First-principles data

Crystal  System  Theory  Remark  Slab LUMO energy vs. vacuum after reaction, with any gas-phase product removed [eV]
Si(111), with one H on each top Si atom  etch step (*Si)GeBr3 + HCl(g) → *SiH + GeBr3Cl(g) (HCl breaking the last Ge-Si back bond), 1.15 nm² cell  r²SCAN+rVV10  its k-points omit Γ, so the gap may be too wide  -3.62